Simulation summary

DFT (PBE) predicts that the (11-20) surface of CdMnSeTe in R3m (6.5 Å film) (remark: not the ground state) has a total magnetic moment per atom of 1.2 μB/atom.
DFT (r2SCAN) gives a sheet of MnFeSSe in Pmm2 (2 layers) (remark: doubtful: the cells may be in different spin or electronic states, so their differences needn't come from the stated change) a total magnetic moment per atom of 1.9 μB/atom.
DFT (PBE) gives Cu5Mn in P2/m a total magnetic moment per atom of 0.6 μB/atom.
DFT-LDA predicts that Co3MnSi4 in R3 has a total magnetic moment per atom of 0.0 μB/atom.
DFT (PBE) gives TaCrSe4 in Pmn2_1 a total magnetic moment per atom of 0.5 μB/atom.
DFT-LDA predicts that the CoFe2(100) surface in Fmmm (t_film = 7.0 Å) has a total magnetic moment per atom of 2.3 μB/atom.
DFT (PBEsol) gives the (001) surface of FeRu in Fd-3m (3.7 Å film) (remark: not the ground state) a total magnetic moment per atom of 1.4 μB/atom.
DFT (r2SCAN) predicts that the TiClF(11-20) surface in P6_3/mmc (t_film = 6.1 Å) has a total magnetic moment per atom of 0.2 μB/atom.